DFT results

At the r2SCAN level, the yttrium platinum sulfide Y2PtS (Cmcm) shows an elastic constant (C44) of 50.5 GPa, an elastic constant (C55) of 75.0 GPa and an elastic constant (C66) of 29.8 GPa. At the r2SCAN level, PbTiO3 (C2/c) shows an elastic constant (C46) of -8.9 GPa. According to r2SCAN, the La-Mg compound La8Mg (I4/mmm) has an elastic constant (C11) of 47.6 GPa, an elastic constant (C12) of 12.5 GPa, an elastic constant (C13) of 17.5 GPa, an elastic constant (C33) of 36.4 GPa, an elastic constant (C44) of 19.3 GPa and an elastic constant (C66) of 3.1 GPa. According to r²SCAN+U, the calcium hafnium vanadium oxide Ca2HfVO6 (C2/m) has an elastic constant (C44) of 86.9 GPa, an elastic constant (C55) of 116 GPa, an elastic constant (C66) of 71.3 GPa, an elastic constant (C15) of 21.7 GPa, an elastic constant (C25) of -18.9 GPa and an elastic constant (C35) of -18.9 GPa. According to r2SCAN, the Ni-Cu compound Ni3Cu (I4/mmm) has an elastic constant (C11) of 272 GPa, an elastic constant (C12) of 171 GPa, an elastic constant (C13) of 174 GPa, an elastic constant (C33) of 267 GPa, an elastic constant (C44) of 131 GPa and an elastic constant (C66) of 127 GPa. According to r2SCAN, Np(PO4)F (P21/c) has an elastic constant (C46) of 0.3 GPa. At the r2SCAN level, the Cu-Ag-Zn compound Cu3AgZn4 (P4/mmm) shows an elastic constant (C11) of 202 GPa, an elastic constant (C12) of 54.7 GPa, an elastic constant (C13) of 124 GPa, an elastic constant (C33) of 131 GPa, an elastic constant (C44) of 85.9 GPa and an elastic constant (C66) of 18.0 GPa. According to r²SCAN+rVV10, the barium copper uranium selenide Ba2Cu2USe5 (C2/m) has an elastic constant (C11) of 71.5 GPa, an elastic constant (C12) of 39.8 GPa, an elastic constant (C13) of 39.2 GPa, an elastic constant (C22) of 103 GPa, an elastic constant (C23) of 23.5 GPa and an elastic constant (C33) of 81.5 GPa. According to r2SCAN, the Tb-Ni-In compound Tb2Ni2In (Cmmm) has an elastic constant (C11) of 117 GPa, an elastic constant (C12) of 70.1 GPa, an elastic constant (C13) of 75.2 GPa, an elastic constant (C22) of 132 GPa, an elastic constant (C23) of 55.4 GPa and an elastic constant (C33) of 112 GPa. At the r²SCAN+rVV10 level, C12H8Eu2N4O14 (C2/c) shows an elastic constant (C44) of 23.0 GPa, an elastic constant (C55) of 10.5 GPa, an elastic constant (C66) of 8.4 GPa, an elastic constant (C15) of 9.6 GPa, an elastic constant (C25) of 0.0 GPa and an elastic constant (C35) of -2.5 GPa. According to r2SCAN, the Mg-Ag-Sn compound MgAgSn (F-43m) has an elastic constant (C11) of 89.3 GPa, an elastic constant (C12) of 52.2 GPa and an elastic constant (C44) of 30.5 GPa. According to r²SCAN+rVV10, the manganese rhodium antimonide MnRhSb6 (C2/m) has an elastic constant (C44) of 35.7 GPa, an elastic constant (C55) of 54.6 GPa, an elastic constant (C66) of 39.6 GPa, an elastic constant (C15) of -1.4 GPa, an elastic constant (C25) of 0.4 GPa and an elastic constant (C35) of 1.6 GPa. According to r2SCAN, the manganese rhodium selenide Mn2RhSe4 (Cm) has an elastic constant (C46) of -0.1 GPa. According to r2SCAN, the La-Y-In compound La8YIn2 (Immm) has an elastic constant (C44) of 12.0 GPa, an elastic constant (C55) of 17.3 GPa and an elastic constant (C66) of 22.2 GPa. At the r2SCAN level, the zirconium oxide Zr3O2 (R-3c) shows an elastic constant (C11) of 337 GPa, an elastic constant (C12) of 92.2 GPa, an elastic constant (C13) of 140 GPa, an elastic constant (C33) of 282 GPa, an elastic constant (C44) of 121 GPa and an elastic constant (C14) of -13.1 GPa. According to r2SCAN, the magnesium zirconium antimonide MgZrSb (P4/nmm) has an elastic constant (C11) of 115 GPa, an elastic constant (C12) of 54.4 GPa, an elastic constant (C13) of 43.6 GPa, an elastic constant (C33) of 161 GPa, an elastic constant (C44) of 40.1 GPa and an elastic constant (C66) of 58.2 GPa.